DFT results

When a sheet of Mo4S3Te5 in Pm (1 layer) is calculated with DFT-LDA (remark: doubtful: it includes the strain energy of another functional's geometry), the formation energy per atom is -0.37 eV per atom.
When a two-dimensional structure of GST124 is calculated with optB88-vdW, the calculated widest gap in the density of states around E_F is 0.504 eV and the calculated E_gap (HOMO-LUMO) is 0.504 eV.
When a two-dimensional structure of Nb₂W₃S₅Se₅ in Cm, no. 8 (1L nanosheet) is calculated with PBE+D3(BJ) (remark: doubtful), the CBM depth below vacuum is 5.35 eV.
We ran DFT (PBEsol) on a substitutional C impurity at the N site (C(N)) (site 1 of 4) in Sc₅InN₆ in Cmmm, no. 65 (site fraction 1/12) (remark: doubtful: it includes the strain energy of another functional's geometry) and found that its substitution energy E_sub is 4.13 eV.
When ordered In₀.₅AlGa₀.₅O₃ in Cm, no. 8 is calculated with HSE06@PBE, the calculated bandgap is 4.34 eV.
We ran r2SCAN meta-GGA on the (10-10) facet of ordered CuIn₀.₅Al₀.₅O₂ in P-3m1, no. 164 (d_slab = 13.3 Å) and found that its E_vac − E_VBM is 4.82 eV.
When a sheet of Ge3H (with F for the outermost H) is calculated with DFT (PBEsol), the CBM depth below vacuum is 6.87 eV.
We ran r2SCAN meta-GGA on the (100) surface of IrPtGeSi in Pmn21 (3.6 Å film) and found that its DOS near E_F (about ±0.2 eV) is 0.440 states/eV per atom.
When the (100) facet of InAlO₃ in C2/m, no. 12 (d_slab = 18.9 Å) is calculated with PBE0@PBE, the CBM depth below vacuum is 3.33 eV.
When a two-dimensional structure of MgSnI₅Br is calculated with DFT (PBE) (remark: doubtful: the cell and its end members may not have kept one structure), the ΔE_mix vs. isostructural 2D MgSnBr₆ and 2D MgSnI₆ is 1.733 meV/atom.
We ran DFT (PBEsol) on a neutral Cu antisite on the Al site (Cu(Al)) (site 5 of 5) in CuAl₇ in P2/m, no. 10 (32 atoms/cell) and found that its mean radial displacement of the defect's first coordination shell (positive outward) is -0.036 angstrom and its maximum host-atom displacement Δr_max is 0.117 angstrom.
We ran DFT (PBEsol) on the (11-20) facet of InGaNAs in P3m1, no. 156 (d_slab = 7.2 Å) and found that its average distance from each atom to its closest neighbor is 2.145 angstrom, its geometric slab thickness excluding atomic radii is 6.855 angstrom and its minimum atomic pair distance r_min is 1.901 angstrom.